First-principles data

PBEsol gives Ru2CoPt4Ge2Si2 [P3m1, trigonal] a crystal density of 12.62 g cm⁻³, an average nearest-neighbor distance of 2.473 Å, a cell length a of 4.067 Å, a c-axis length of 11.42 Å, an average distance from Co to its 11 nearest neighbors of 2.769 Å and an average distance from Pt to its 11 nearest neighbors of 2.740 Å.
PBEsol gives ordered TiTa0.5Nb0.5O4 [Pm, monoclinic] a crystal density of 6.227 g cm⁻³, an average nearest-neighbor distance of 1.968 Å, a cell length a of 4.727 Å, a length of lattice vector b of 2.962 Å, a c-axis length of 9.476 Å and an angle between the a and c axes of the conventional cell of 90.04 °.
r2SCAN gives Th2O2SeS [P4mm] a crystal density of 9.050 g cm⁻³, an average nearest-neighbor distance of 2.623 Å, an average distance from Se to its 13 nearest neighbors of 3.233 Å and an average distance from S to its 13 nearest neighbors of 3.213 Å.
LDA predicts that ordered NaTa0.5Nb0.5O3 [R3, rhombohedral] has a crystal density of 5.991 g cm⁻³, a cell length a of 5.428 Å, a c-axis length of 13.55 Å, an average distance from Nb to its 6 nearest neighbors of 1.972 Å and an average distance from Ta to its 6 nearest neighbors of 1.976 Å.